Simulation summary

Crystal	Symmetry	Functional	Result
VNi12Ge3	P4/mmm	r²SCAN	average QTAIM atomic volume of V 9.0 Å³; average QTAIM atomic volume of Ni 10.8 Å³; average QTAIM atomic volume of Ge 12.4 Å³
Li3Co4O8	R-3m	r2SCAN+U	average QTAIM atomic volume of Li 2.9 Å³; average QTAIM atomic volume of Co 7.0 Å³; average QTAIM atomic volume of O 11.5 Å³
AgIrF6	C2/m	r²SCAN	average QTAIM atomic volume of Ag 18.9 Å³; average QTAIM atomic volume of Ir 11.1 Å³; average QTAIM atomic volume of F 14.8 Å³
SrPdP	P213	r²SCAN	average QTAIM atomic volume of Sr 19.3 Å³; average QTAIM atomic volume of Pd 23.9 Å³; average QTAIM atomic volume of P 23.1 Å³
Ca2Ag4Zn3Al	P-4m2	r²SCAN	average QTAIM atomic volume of Ca 14.9 Å³; average QTAIM atomic volume of Ag 25.5 Å³; average QTAIM atomic volume of Zn 18.8 Å³; average QTAIM atomic volume of Al 14.3 Å³
La6Ag2N	P21/c	r²SCAN	average QTAIM atomic volume of La 30.5 Å³; average QTAIM atomic volume of Ag 35.4 Å³; average QTAIM atomic volume of N 15.2 Å³
Yb3Co4Ge13	Pm-3n	r²SCAN	average QTAIM atomic volume of Yb 14.6 Å³; average QTAIM atomic volume of Co 12.9 Å³; average QTAIM atomic volume of Ge 18.0 Å³
Mn5Ir	Cmmm	r²SCAN	average QTAIM atomic volume of Mn 12.7 Å³; average QTAIM atomic volume of Ir 21.0 Å³
C14H12N2O6	P21/c	r2SCAN+rVV10	average QTAIM atomic volume of C 9.8 Å³; average QTAIM atomic volume of H 5.8 Å³; average QTAIM atomic volume of O 14.7 Å³; average QTAIM atomic volume of N 7.1 Å³
BaGe7N10	Pc	r²SCAN	average QTAIM atomic volume of Ba 28.2 Å³; average QTAIM atomic volume of Ge 8.8 Å³; average QTAIM atomic volume of N 16.0 Å³
CaYCu2	P4/mmm	r²SCAN	average QTAIM atomic volume of Ca 15.4 Å³; average QTAIM atomic volume of Y 16.4 Å³; average QTAIM atomic volume of Cu 27.3 Å³
Mg4GaSn	C2/m	r²SCAN	average QTAIM atomic volume of Mg 9.5 Å³; average QTAIM atomic volume of Ga 41.5 Å³; average QTAIM atomic volume of Sn 48.9 Å³
Mg8Ag2Au	C2/m	r²SCAN	average QTAIM atomic volume of Mg 8.2 Å³; average QTAIM atomic volume of Ag 50.6 Å³; average QTAIM atomic volume of Au 53.3 Å³
C18H34Ge4S2	P-1	r2SCAN+rVV10	average QTAIM atomic volume of Ge 15.3 Å³; average QTAIM atomic volume of C 12.7 Å³; average QTAIM atomic volume of H 7.6 Å³; average QTAIM atomic volume of S 27.6 Å³
Sr2PtSn2	C2/m	r²SCAN	average QTAIM atomic volume of Sr 20.7 Å³; average QTAIM atomic volume of Pt 31.7 Å³; average QTAIM atomic volume of Sn 35.2 Å³
ScZrNiZn	F-43m	r²SCAN	average QTAIM atomic volume of Sc 11.1 Å³; average QTAIM atomic volume of Zr 16.0 Å³; average QTAIM atomic volume of Ni 21.4 Å³; average QTAIM atomic volume of Zn 20.3 Å³
CaLaBr4	C2/c	r2SCAN+rVV10	average QTAIM atomic volume of Ca 14.3 Å³; average QTAIM atomic volume of La 22.7 Å³; average QTAIM atomic volume of Br 35.2 Å³
Rb3Ac2USe6	C2/m	r2SCAN+rVV10	average QTAIM atomic volume of Rb 29.4 Å³; average QTAIM atomic volume of Ac 26.2 Å³; average QTAIM atomic volume of U 23.5 Å³; average QTAIM atomic volume of Se 42.1 Å³
Y5Rh2Ge	I4/mcm	r²SCAN	average QTAIM atomic volume of Y 18.3 Å³; average QTAIM atomic volume of Rh 31.1 Å³; average QTAIM atomic volume of Ge 37.9 Å³
Zn2Cr3O8	P63mc	r2SCAN+U	average QTAIM atomic volume of Zn 9.6 Å³; average QTAIM atomic volume of Cr 6.9 Å³; average QTAIM atomic volume of O 11.9 Å³
BiPdPtO6	P-31c	r²SCAN	average QTAIM atomic volume of Bi 16.4 Å³; average QTAIM atomic volume of Pd 10.8 Å³; average QTAIM atomic volume of Pt 12.1 Å³; average QTAIM atomic volume of O 12.1 Å³
La5AgTe8	I-4	r2SCAN+rVV10	average QTAIM atomic volume of Ag 22.4 Å³; average QTAIM atomic volume of La 22.9 Å³; average QTAIM atomic volume of Te 38.6 Å³
Sr2Al3Sn	R-3m	r²SCAN	average QTAIM atomic volume of Sr 19.9 Å³; average QTAIM atomic volume of Al 24.4 Å³; average QTAIM atomic volume of Sn 35.5 Å³
Ag5VO4F2	Amm2	r²SCAN	average QTAIM atomic volume of Ag 17.7 Å³; average QTAIM atomic volume of V 7.5 Å³; average QTAIM atomic volume of O 12.8 Å³; average QTAIM atomic volume of F 12.3 Å³
ScCo2As2	P4/nmm	r²SCAN	average QTAIM atomic volume of Sc 11.4 Å³; average QTAIM atomic volume of Co 12.8 Å³; average QTAIM atomic volume of As 17.9 Å³
C14H14ClNO5	P21	r2SCAN+rVV10	average QTAIM atomic volume of C 8.3 Å³; average QTAIM atomic volume of H 6.0 Å³; average QTAIM atomic volume of O 15.5 Å³; average QTAIM atomic volume of N 6.6 Å³; average QTAIM atomic volume of Cl 30.4 Å³
Zr6In2C	P4/mmm	r²SCAN	average QTAIM atomic volume of Zr 18.4 Å³; average QTAIM atomic volume of In 30.1 Å³; average QTAIM atomic volume of C 14.8 Å³
ordered Ta0.5Nb0.5Zn2	F-43m	r²SCAN	average QTAIM atomic volume of Ta 17.5 Å³; average QTAIM atomic volume of Nb 16.4 Å³; average QTAIM atomic volume of Zn 13.5 Å³
Sr2NpTe4	Pbam	r2SCAN+rVV10	average QTAIM atomic volume of Sr 21.0 Å³; average QTAIM atomic volume of Np 22.7 Å³; average QTAIM atomic volume of Te 48.0 Å³
CeYGa3	Cmcm	r²SCAN	average QTAIM atomic volume of Ce 23.0 Å³; average QTAIM atomic volume of Y 18.1 Å³; average QTAIM atomic volume of Ga 25.2 Å³
Cr5S8	C2/m	r²SCAN	average QTAIM atomic volume of Cr 9.4 Å³; average QTAIM atomic volume of S 22.3 Å³
L12 La3In	Pm-3m	r²SCAN	average QTAIM atomic volume of La 30.0 Å³; average QTAIM atomic volume of In 41.0 Å³